Simulation summary

With r²SCAN + transition-state theory with r²SCAN vibrations, we obtain for an adsorbed Mo atom on the Si termination of C11b MoSi₂(101) (non-reconstructed surface, lowest-γ termination) (remark: this method missed its lab check on pure metals' adatoms; this ideal face wouldn't be stable in equilibrium) a log₁₀(D∥ / cm² s⁻¹) of the defect at 300 °C, parallel to [010] of -10.6.
With PBEsol + transition-state theory with r²SCAN vibrations, we obtain for Si on W's site paired with one W vacancy in WSi2 in I4/mmm (remark: the same calculation in r2SCAN missed its lab check on diffusion in compounds; a lower path may exist) a log10 D_defect (cm²/s) at 300 °C, in-plane (⊥ c) of -42.0.